Q: What does r2SCAN meta-GGA give for Li5Cu (Amm2)?
A: The formation energy from the elements is 0.05 eV per atom.

Task: estimate the r2SCAN+SOC result for TiSnS3Se (Imm2) (remark: doubtful: it includes the strain energy of another functional's geometry).
Answer: formation energy from the elements -0.92 eV per atom

Task: estimate the r2SCAN meta-GGA result for Cs2AgCl (Cmcm).
Answer: formation energy from the elements -1.09 eV per atom

Q: What does r2SCAN meta-GGA give for ordered Cs0.5K0.5PbBr3 (Amm2)?
A: The formation energy from the elements is -1.59 eV per atom.

Q: What does HSE06 hybrid DFT give for Sr2Ca2SnPb3Te8 (C2/m)?
A: The formation energy from the elements is -1.12 eV per atom.

Q: What does SG4 give for keithconnite (Pd20Te7) (remark: doubtful: it includes the strain energy of another functional's geometry)?
A: The formation energy from the elements is -0.33 eV per atom.

Task: estimate the DFT (PBEsol) result for NaAg5As2S8 (Pm).
Answer: formation energy from the elements -0.19 eV per atom

Task: estimate the rev-vdW-DF2 result for NbMoSe4 (C2/m).
Answer: formation energy from the elements -0.77 eV per atom

Q: What does MS1 give for Ca6Ir6Al2Ga (Immm) (remark: doubtful: it includes the strain energy of another functional's geometry)?
A: The formation energy from the elements is -0.48 eV per atom.

Task: estimate the r2SCAN+D4 result for Sr2AgBi (Fm-3m).
Answer: formation energy from the elements -0.71 eV per atom

Task: estimate the HSE06 hybrid DFT result for Al5Sb3Se3 (Pmm2) (remark: doubtful: it includes the strain energy of another functional's geometry).
Answer: formation energy from the elements -0.57 eV per atom

Task: estimate the MACE-MPA-0 (machine-learned potential) result for LaScNiP2 (P63mc).
Answer: formation energy from the elements -1.34 eV per atom

Q: What does r2SCAN meta-GGA give for WS2O (Cmme)?
A: The formation energy from the elements is -0.89 eV per atom.

Task: estimate the r2SCAN+D3(BJ)-ATM result for BaIrGe (P213).
Answer: formation energy from the elements -0.66 eV per atom

Q: What does DFT (PBEsol) give for Al2Si2O7 (C2/m)?
A: The formation energy from the elements is -2.90 eV per atom.
Experiment gives Al2Si2O7 (metakaolinite) a formation enthalpy of -792.7 kcal/mol (298 K).

Q: What does r2SCAN meta-GGA give for ordered Mg0.5Hg0.25Zn0.25Te (P3m1)?
A: The formation energy from the elements is -0.69 eV per atom.